FrScSe2 (P6_3/mmc, #194); DFT-HSE06; calculated bandgap energy: 2.28 eV
PbSSe2TeZn3 (Cm, #8); DD-r2SCANH; calculated bandgap energy: 2.07 eV
CuF6P (Fm-3m, #225); vdW-DF3-opt1; calculated bandgap energy: 0.66 eV
Br6Cs2MgSr (Fm-3m, #225); evGW0@r2SCAN; calculated bandgap energy: 6.89 eV
BaCaPI (R3m); GLLB-SC; calculated bandgap energy: 3.22 eV
SSeSn6Te4 (P3m1, #156), at the lattice parameters of Ge6SSeTe4; r2SCAN+rVV10; calculated bandgap energy: 0.00 eV
LaLuSSe (Cm, #8); HSE12s; calculated bandgap energy: 0.00 eV
HgMgS3Zn (Cm, #8); DFT-HSE06; calculated bandgap energy: 2.39 eV